Simulation summary

Pb4SnS3Se2(010) slab in #8, 6.3 Å slab
functional: DFT-PBEsol
E_vac − E_VBM: 4.31 eV